Simulation summary

formula  space group  method  atomic volume [Å3/atom]
Ba3Sr2Ge3  Fmm2  r²SCAN  36.2
V6CoGa4  P4/mmm  LDA  13.3